Calculated properties

Crystal	Space group	Theory	Width of hyperbolic range [eV]	Mean interband ε2 from 800 to 2500 nm
Pt₂BiSe₃	P-3m1, no. 164	r²SCAN+rVV10	0.00	35
Pt₄PdY₂Si₃	P-4m2, no. 115	DFT (r2SCAN)	0.00	34
InPt₂AcLi	I-4m2, no. 119	DFT (r2SCAN)	0.00	45
Al₇AgSr₂	P4mm, no. 99	DFT (r2SCAN)	0.01	30